Simulation summary

Formula	Symmetry	Method	Remark	Calculated E_gap [eV]
SrTaO₃	Imma	HSE06	-	0.00
La₂Pt₂Mg	Immm	HSE06	-	0.00
XeF2	I4/mmm	HSE06+D3	-	4.78
PtCoZnGa	F4̄3m	PBEsol+DMFT	not the ground state	0.00